DFT results

HSE06 on r²SCAN geometries predicts that an O atom (bonded to 2 In and 2 Zn; 3.25 Å from the defect) at an O vacancy (charge 0; the missing O was bonded to 1 In and 3 Zn; nearest metals Zn at 1.6 Å, In at 1.7 Å, Zn at 1.8 Å, Zn at 2.8 Å and Zn at 3.3 Å) in a-InGaZnO4 (remark: such values missed their lab check; a learned potential made the glass; includes a lasting rearrangement of the glass) has a ¹⁷O quadrupolar coupling constant C_Q of -2.77 MHz.